Calculated properties

1. Ru in P6₃/mmc, no. 194, interstitial H paired with Mo substituting for Ru, separated by 3.31 Å, 3 host atoms adjacent to both, 6 Ru around H, 96-site supercell: r²SCAN (remark: not checked against measurements) binding energy (positive for attraction) 0.021 eV
2. Mo in Im-3m, no. 229, interstitial C paired with W substituting for Mo, 108 atoms in the defect-free supercell: PBEsol on rescaled r²SCAN geometries (remark: not checked against measurements) binding energy of the lowest-energy configuration found (positive = attractive) 0.010 eV